Relaxed structures from a DFT study of the reaction O-SiI3* + H2O → O-SiI2(OH)* + HI (co-reactant's ligand exchange; following O-H* + SiI4 → O-SiI3* + HI; the grafted Si is bonded to one O of the surface) on α-cristobalite SiO2(101) with 4.9 single silanols per nm²

They can include metastable forms, forms that only their symmetry keeps from distorting, and reference structures, such as a clean host or a free molecule. Many lattices were held, and may come from another functional. Learned potentials proposed many of the starting structures, and made any amorphous part.

A slab (16 H, 2 I, 65 O and 33 Si atoms), relaxed in r2SCAN+rVV10 with the first 40 atoms held:
116
Lattice="12.8567 0 0 -2.0524 12.6918 0 0 0 22.5" pbc="T T F"
H 7.08 2.814 6
H 3.353 5.987 6
H -0.375 9.16 6
H 8.755 12.333 6
H 1.73 0.184 6.474
H 10.859 3.357 6.474
H 7.132 6.53 6.474
H 3.405 9.703 6.474
O 5.86 1.102 7.332
O 2.133 4.275 7.332
O 11.262 7.448 7.332
O 7.535 10.621 7.332
Si 6.589 2.542 7.355
Si 2.862 5.715 7.355
Si -0.866 8.888 7.355
Si 8.264 12.061 7.355
Si 2.254 0.295 7.843
O 9.267 0.518 7.774
Si 11.383 3.467 7.843
O 5.539 3.691 7.774
Si 7.656 6.64 7.843
O 1.812 6.864 7.774
Si 3.929 9.813 7.843
O 10.941 10.037 7.774
O 0 2.816 7.898
O 9.129 5.989 7.898
O 5.402 9.162 7.898
O 1.675 12.335 7.898
Si 5.232 0.017 8.345
O 2.383 1.84 8.29
Si 1.505 3.19 8.345
O 11.512 5.013 8.29
Si 10.634 6.363 8.345
O 7.785 8.186 8.29
Si 6.907 9.536 8.345
O 4.058 11.358 8.29
O 7.806 2.577 8.414
O 4.078 5.75 8.414
O 0.351 8.923 8.414
O 9.481 12.096 8.414
Si 1.646 8.063 8.848
Si 10.775 11.239 8.845
Si 9.108 1.721 8.851
O 10.41 2.675 8.865
Si 5.379 4.894 8.854
O 6.681 5.849 8.865
O 2.953 9.016 8.87
O -0.77 12.185 8.868
O 5.257 0.633 9.84
O 1.561 3.822 9.827
O 10.674 7.01 9.82
O 6.937 10.155 9.839
O 8.928 1.144 10.349
O 1.409 7.469 10.332
O 10.519 10.667 10.33
O 5.196 4.337 10.361
O 0.188 2.076 11.215
O 9.284 5.283 11.208
Si 4.652 0.36 11.31
Si 0.927 3.515 11.275
Si 10.04 6.715 11.269
O 5.555 8.453 11.272
Si 6.342 9.869 11.31
O 1.854 11.611 11.291
O -0.129 4.682 11.631
O 9.002 7.888 11.647
O 3.618 1.534 11.696
O 5.314 11.056 11.7
Si 11.092 10.811 11.832
Si 9.469 1.335 11.866
Si 5.708 4.508 11.89
Si 1.94 7.607 11.851
O -0.294 10.142 11.878
O 3.421 6.979 11.972
O 10.942 0.708 12.051
O 7.191 3.902 12.074
Si 12.489 1.052 12.349
O 9.575 2.892 12.277
O 5.793 6.06 12.344
O 2.069 9.162 12.285
Si 1.21 10.524 12.298
O -1.592 12.358 12.272
O 5.845 0.389 12.404
O 2.088 3.542 12.4
Si 8.734 4.269 12.353
O 11.219 6.718 12.374
Si 4.928 7.424 12.351
O 7.514 9.876 12.42
O 8.443 0.54 12.831
Si 3.41 2.702 12.809
O 4.694 3.685 12.839
Si -0.35 5.824 12.76
O 0.943 6.798 12.834
Si 8.839 9.018 12.804
O 10.1 10.031 12.832
Si 5.122 12.241 12.778
O -0.189 1.754 13.81
O 8.9 4.978 13.811
O 5.015 8.211 13.775
O 1.23 11.164 13.78
H 9.798 5.003 14.173
O -0.71 5.124 14.184
H 0.644 1.58 14.27
O 3.089 2.088 14.27
H -0.38 4.228 14.327
H 8.466 7.415 14.305
O 8.706 8.347 14.265
O 4.843 11.633 14.272
H 5.137 10.73 14.448
H 4.424 7.953 14.49
H 3.742 1.532 14.725
H 3.465 12.39 15.216
Si 1.51 11.395 15.34
O 2.568 12.612 15.549
I 2.38 9.31 16.298
I -0.56 12.018 16.425

A slab (16 H, 2 I, 65 O and 33 Si atoms), relaxed in r2SCAN+rVV10 with the first 40 atoms held:
116
Lattice="12.8567 0 0 -2.0524 12.6918 0 0 0 22.5" pbc="T T F"
H 7.08 2.814 6
H 3.353 5.987 6
H -0.375 9.16 6
H 8.755 12.333 6
H 1.73 0.184 6.474
H 10.859 3.357 6.474
H 7.132 6.53 6.474
H 3.405 9.703 6.474
O 5.86 1.102 7.332
O 2.133 4.275 7.332
O 11.262 7.448 7.332
O 7.535 10.621 7.332
Si 6.589 2.542 7.355
Si 2.862 5.715 7.355
Si -0.866 8.888 7.355
Si 8.264 12.061 7.355
Si 2.254 0.295 7.843
O 9.267 0.518 7.774
Si 11.383 3.467 7.843
O 5.539 3.691 7.774
Si 7.656 6.64 7.843
O 1.812 6.864 7.774
Si 3.929 9.813 7.843
O 10.941 10.037 7.774
O 0 2.816 7.898
O 9.129 5.989 7.898
O 5.402 9.162 7.898
O 1.675 12.335 7.898
Si 5.232 0.017 8.345
O 2.383 1.84 8.29
Si 1.505 3.19 8.345
O 11.512 5.013 8.29
Si 10.634 6.363 8.345
O 7.785 8.186 8.29
Si 6.907 9.536 8.345
O 4.058 11.358 8.29
O 7.806 2.577 8.414
O 4.078 5.75 8.414
O 0.351 8.923 8.414
O 9.481 12.096 8.414
Si 9.105 1.718 8.85
Si 10.774 11.238 8.843
O 10.409 2.673 8.865
Si 5.38 4.894 8.851
O 6.682 5.849 8.866
Si 1.65 8.065 8.852
O 2.953 9.021 8.868
O -0.773 12.188 8.869
O 5.261 0.649 9.833
O 1.55 3.809 9.836
O 10.659 7.01 9.823
O 6.938 10.17 9.827
O 8.92 1.122 10.338
O 5.194 4.32 10.35
O 10.522 10.652 10.323
O 1.451 7.49 10.35
Si 4.659 0.38 11.302
O 0.156 2.13 11.295
Si 0.929 3.552 11.298
O 9.319 5.298 11.271
Si 10.047 6.742 11.292
O 5.534 8.495 11.277
Si 6.333 9.905 11.296
O 1.842 11.642 11.274
O 3.619 1.559 11.683
O -0.095 4.741 11.655
O 9.004 7.91 11.674
O 5.313 11.099 11.669
Si 11.103 10.799 11.82
Si 9.463 1.312 11.852
Si 5.749 4.504 11.863
Si 1.99 7.649 11.87
O -0.278 10.142 11.87
O 10.932 0.652 12.024
O 7.219 3.868 12.024
O 3.466 7.025 12.021
O 9.613 2.871 12.236
O -1.59 12.354 12.246
Si 12.467 1.03 12.344
O 5.85 6.058 12.285
O 2.106 9.211 12.296
Si 1.218 10.554 12.29
O 5.837 0.408 12.406
O 2.106 3.565 12.412
Si 8.754 4.237 12.365
O 11.248 6.78 12.375
Si 4.996 7.424 12.372
O 7.515 9.917 12.393
O 8.435 0.552 12.837
Si 3.447 2.738 12.78
O 4.733 3.699 12.834
Si -0.321 5.896 12.773
O 0.977 6.858 12.85
Si 8.827 9.061 12.81
O 10.123 10.03 12.838
Si 5.111 12.245 12.793
O -0.153 1.703 13.821
O 1.209 11.227 13.761
O 8.848 4.852 13.858
O 5.216 8.005 13.872
H 4.901 8.89 14.094
H 9.722 5.071 14.206
O -0.683 5.216 14.206
O 4.893 11.504 14.217
O 3.274 2.1 14.282
O 8.68 8.456 14.297
H -0.299 4.355 14.398
H 2.36 1.911 14.532
H 7.863 7.989 14.504
H 12.656 1.096 14.57
H 4.318 11.954 14.856
H 4.331 0.833 15.15
Si 1.498 11.468 15.318
O 2.568 12.67 15.536
I 2.414 9.477 16.338
I -0.656 12.059 16.347

A slab (16 H, 2 I, 65 O and 33 Si atoms), relaxed in r2SCAN+rVV10 with the first 40 atoms held:
116
Lattice="12.8567 0 0 -2.0524 12.6918 0 0 0 22.5" pbc="T T F"
H 7.08 2.814 6
H 3.353 5.987 6
H -0.375 9.16 6
H 8.755 12.333 6
H 1.73 0.184 6.474
H 10.859 3.357 6.474
H 7.132 6.53 6.474
H 3.405 9.703 6.474
O 5.86 1.102 7.332
O 2.133 4.275 7.332
O 11.262 7.448 7.332
O 7.535 10.621 7.332
Si 6.589 2.542 7.355
Si 2.862 5.715 7.355
Si -0.866 8.888 7.355
Si 8.264 12.061 7.355
Si 2.254 0.294 7.843
O 9.266 0.518 7.774
Si 11.383 3.467 7.843
O 5.539 3.691 7.774
Si 7.656 6.64 7.843
O 1.812 6.864 7.774
Si 3.929 9.813 7.843
O 10.942 10.037 7.774
O 0 2.816 7.898
O 9.129 5.989 7.898
O 5.402 9.162 7.898
O 1.675 12.335 7.898
Si 5.232 0.017 8.345
O 2.383 1.84 8.29
Si 1.505 3.19 8.345
O 11.512 5.013 8.29
Si 10.634 6.363 8.345
O 7.785 8.186 8.29
Si 6.907 9.536 8.345
O 4.058 11.358 8.29
O 7.806 2.577 8.414
O 4.078 5.75 8.414
O 0.351 8.923 8.414
O 9.48 12.096 8.414
Si 9.106 1.719 8.849
Si 10.773 11.238 8.848
O 10.41 2.673 8.866
Si 5.38 4.893 8.852
O 6.681 5.851 8.865
Si 1.652 8.065 8.855
O 2.953 9.024 8.868
O -0.771 12.184 8.871
O 5.249 0.638 9.837
O 1.542 3.807 9.836
O 10.679 7.012 9.819
O 6.926 10.188 9.822
O 8.91 1.138 10.343
O 5.206 4.316 10.349
O 10.503 10.664 10.332
O 1.476 7.485 10.355
O 9.276 5.289 11.206
O 5.515 8.483 11.219
Si 4.62 0.397 11.302
O 0.156 2.103 11.278
Si 0.915 3.535 11.297
Si 10.031 6.72 11.262
Si 6.293 9.901 11.273
O 1.782 11.669 11.288
O -0.123 4.727 11.637
O 8.984 7.895 11.621
O 3.615 1.598 11.676
O 5.262 11.081 11.672
Si 11.056 10.803 11.844
Si 9.448 1.329 11.858
Si 5.721 4.518 11.873
Si 1.965 7.67 11.89
O -0.329 10.143 11.903
O 10.914 0.687 12.039
O 7.197 3.902 12.091
O 3.447 7.08 12.12
O 9.578 2.886 12.26
O 5.837 6.082 12.261
O 2.057 9.237 12.29
Si 1.166 10.577 12.307
O -1.633 12.348 12.29
O 5.808 0.406 12.405
Si 12.451 1.046 12.377
O 2.08 3.58 12.417
Si 8.744 4.265 12.352
O 11.196 6.743 12.383
Si 4.995 7.454 12.367
O 7.471 9.916 12.38
O 8.408 0.553 12.824
Si 3.411 2.747 12.813
O 4.69 3.74 12.837
Si -0.348 5.874 12.76
O 0.93 6.862 12.836
Si 8.768 9.029 12.757
O 10.059 10.001 12.836
Si 5.086 12.255 12.768
O 8.958 4.964 13.81
O 5.213 8.157 13.822
O 1.172 11.237 13.781
O -0.255 1.711 13.853
H 9.857 4.911 14.165
O -0.718 5.192 14.192
H 6.118 8.128 14.168
O 8.395 8.329 14.179
O 3.126 2.121 14.272
O 4.836 11.633 14.261
H 0.483 1.406 14.398
H -0.266 4.373 14.425
H 8.765 7.455 14.354
H 4.915 10.677 14.376
H 3.789 1.563 14.712
H 3.46 12.443 15.196
Si 1.501 11.459 15.337
O 2.562 12.68 15.518
I 2.401 9.388 16.244
I -0.55 12.123 16.454

A slab (16 H, 2 I, 65 O and 33 Si atoms), relaxed in r2SCAN+rVV10 with the first 40 atoms held:
116
Lattice="12.8567 0 0 -2.0524 12.6918 0 0 0 22.5" pbc="T T F"
H 7.08 2.814 6
H 3.353 5.987 6
H -0.375 9.16 6
H 8.755 12.333 6
H 1.73 0.184 6.474
H 10.859 3.357 6.474
H 7.132 6.53 6.474
H 3.405 9.703 6.474
O 5.86 1.102 7.332
O 2.133 4.275 7.332
O 11.262 7.448 7.332
O 7.535 10.621 7.332
Si 6.589 2.542 7.355
Si 2.862 5.715 7.355
Si -0.866 8.888 7.355
Si 8.264 12.061 7.355
Si 2.254 0.295 7.843
O 9.267 0.518 7.774
Si 11.383 3.467 7.843
O 5.539 3.691 7.774
Si 7.656 6.64 7.843
O 1.812 6.864 7.774
Si 3.929 9.813 7.843
O 10.941 10.037 7.774
O 0 2.816 7.898
O 9.129 5.989 7.898
O 5.402 9.162 7.898
O 1.675 12.335 7.898
Si 5.232 0.017 8.345
O 2.383 1.84 8.29
Si 1.505 3.19 8.345
O 11.512 5.013 8.29
Si 10.634 6.363 8.345
O 7.785 8.186 8.29
Si 6.907 9.536 8.345
O 4.058 11.358 8.29
O 7.806 2.577 8.414
O 4.078 5.75 8.414
O 0.351 8.923 8.414
O 9.481 12.096 8.414
Si 5.38 4.896 8.844
Si 10.777 11.239 8.84
Si 9.103 1.718 8.85
O 10.409 2.671 8.868
O 6.684 5.848 8.866
Si 1.651 8.065 8.853
O 2.954 9.022 8.867
O -0.773 12.191 8.87
O 5.24 0.64 9.842
O 1.547 3.788 9.845
O 10.648 6.993 9.832
O 6.975 10.183 9.815
O 8.894 1.132 10.341
O 5.186 4.321 10.335
O 10.54 10.647 10.32
O 1.459 7.495 10.354
O 5.553 8.48 11.209
Si 4.652 0.382 11.325
O 0.147 2.135 11.343
Si 0.956 3.545 11.325
O 9.366 5.269 11.329
Si 10.07 6.727 11.315
Si 6.339 9.893 11.262
O 1.827 11.646 11.298
O 5.305 11.08 11.606
O 3.639 1.563 11.748
O -0.063 4.747 11.671
O 9.005 7.875 11.7
Si 5.746 4.514 11.839
Si 11.104 10.785 11.822
Si 9.444 1.272 11.856
Si 2.015 7.653 11.869
O -0.278 10.134 11.913
O 10.923 0.631 11.976
O 7.213 3.846 11.979
O 3.497 7.035 12.003
O 9.576 2.821 12.303
O 5.895 6.07 12.252
Si 5.03 7.43 12.331
O 2.12 9.214 12.301
Si 1.225 10.554 12.319
O -1.595 12.338 12.264
O 5.85 0.371 12.413
Si 12.445 1.005 12.35
O 2.124 3.544 12.434
Si 8.738 4.204 12.365
O 11.286 6.79 12.376
O 7.498 9.898 12.382
O 8.441 0.479 12.842
O 4.733 3.761 12.827
Si -0.283 5.902 12.788
Si 8.811 9.05 12.809
O 10.103 10.019 12.818
Si 5.106 12.184 12.769
Si 3.478 2.747 12.86
O 1.021 6.854 12.858
O 8.894 4.877 13.843
O 5.273 8.047 13.816
O 1.264 11.219 13.801
O -0.224 1.47 13.91
H 5.004 8.958 13.997
O 4.912 11.35 14.149
H -0.359 2.393 14.157
O -0.555 5.19 14.226
O 8.641 8.472 14.309
O 3.433 2.226 14.374
H 7.775 8.103 14.515
H 8.396 4.491 14.568
H 11.43 5.357 14.598
H 2.799 1.561 14.691
H 0.984 0.385 14.838
H 4.323 11.684 14.838
Si 0.578 11.479 15.237
O 1.832 0.199 15.288
I -0.849 9.614 15.826
I 2.405 11.767 16.83
